Computed values

1. Au3 Mn2 Sb3 (C2/m): r2SCAN+rVV10 largest atomic moment 4.17 μB, magnetisation 0.00 T, size of the spin polarisation at Fermi level 0.00 %, lead of parallel spins over the best other order -41 meV per magnetic atom
2. Co2PdZn2 (I4/mmm): r²SCAN bulk modulus 160 GPa
3. Pr4Mn8GeSi3C4 (Pm): r²SCAN density 6.40 g/cm³, energy above competing phases 22 meV/atom, states at Fermi level 0.38 per eV per atom
4. Hg2 Li4 O3 (P4/mmm): HSE calculated band gap 1.3 eV
5. PdTiS2 (P4/mmm): r2SCAN+rVV10 (remark: the magnetic order is undecided) largest atomic moment 0.39 μB, magnetisation 0.09 T, size of the spin polarisation at Fermi level 33 %, lead of parallel spins over the best other order 3 meV per magnetic atom
6. Fe1 Li2 O12 P4 (Pnma): HSE calculated least direct gap 4.47 eV, density 2.84 g/cm³, energy above competing phases 6 meV/atom
7. In1 Sb3 Sn1 Zn1 (P3m1), (01-12) surface plane: r²SCAN surface energy 0.4 J/m²
8. Ag4 Au3 Ca3 (Pnma): r²SCAN volume 22 Å³ per atom